Simulation summary

Formula; Space group; System; Theory; Remark; Result
ordered Mg0.5Zn0.5Se; P-4m2, No. 115; zirconium incorporated on the zinc sublattice, an ordered alloy; r2SCAN+rVV10 with HSE06 band edges; "less sure for a partly filled d or f shell; the host's gap may be too narrow"; "double donor level (2+/1+) above E_v 1.58 eV; double donor level (2+/1+) below E_c 1.37 eV; donor level (1+/0) above E_v 2.60 eV; donor level (1+/0) below E_c 0.35 eV"
Si–O bond cleavage in SiF3-OSi(OH)3 (a cluster model of SiO2) by HF2⁻ in aqueous solution; -; 1 further explicit water, etchant at 1 mol/L, associative path; ωB97M-V/SMD//B3LYP-D4; "this method missed its lab check; the change with temperature is unreliable; with so few waters the barrier may be far off"; "largest free energy barrier at 80 °C measured from the reactants or any preceding minimum 33.7 kJ mol⁻¹; log10 of the Eyring rate constant per bond (s⁻¹) at 80 °C and 1 M etchant 7.9"
interstitial H atom near the interface of a HfO2 layer on Ge(001); -; 1.4 Å into the amorphous HfO2 from interface 2, the lower (001) face of Ge against HfO2, bonded to 1 O at charge +1, bonded to 2 Hf at charge -1; HSE06; "one site in one model; one charge is only metastable; includes a wider rearrangement of the stack; its depth differs with its charge; this method missed its lab check; includes rebonding"; ΔQ between the relaxed geometries of charge states +1 and -1 15.4 amu^½ Å
aqueous-phase oxidation by peroxyacetic acid of the Si-Si bond in silicon modeled as a Si(OH)3-SiH2OH cluster; -; 3 further explicit waters, etchant at 1 mol/L, multistep oxidation; B3LYP-D4/C-PCM; "this method missed its lab check; a lower path may exist"; Gibbs free energy increase at 25 °C between the two points that define the ωB97M-V barrier 63.7 kJ mol⁻¹
α-cristobalite SiO2(101) with 4.9 Q³ silanols/nm²; -; "C atom (in a molecule with no bond to the surface; bonded to 3 H and C; one of 2 alike) of intact adsorbed Et2S, coverage 0.61 per nm²"; HSE06 ΔSCF on r2SCAN+rVV10 geometries; its lab check passed, but had no case like this; C 1s core-level binding energy (CLBE, from the surface's pre-adsorption vacuum level, aligned to one measured peak) 290.24 eV
arsenic at the coincidence-lattice interface of copper (111) with the nitrogen-terminated (111) face of TiN; -; one solute atom per 0.66 nm², matched at 4:3 surface cells, rotated by 30°, TiN strained by -2.4% and -2.4%; r2SCAN; "this method missed its lab check; an idealized interface, with no sites tried inside the TiN"; "effect of solute on work of separation, per solute atom, Rice-Wang (positive = cohesion-enhancing, negative = embrittling), Cu-side fracture surface carrying the solute -1.42 eV; ΔW_sep (solute on the Cu fracture surface) -0.34 J/m^2"
amorphous Ga2O3; -; O atom (bonded to 3 Ga at 1.86 to 1.90 Å), defect-free, quenched sample 6; r2SCAN with semicore states; "such values missed their lab check; a learned potential made the glass"; C_Q(¹⁷O) 6.32 MHz
6-layer WSe2 with stacking sequence AbA-BcB-AbA-BcB-CaC-BcB; -; sites lettered from the bottom, anions in capitals; rev-vdW-DF2 with spin-orbit coupling; not checked against measurements; "contribution of layer 5 from the bottom to the conduction band minimum 8 %; contribution of layer 6 from the bottom to the conduction band minimum 3 %"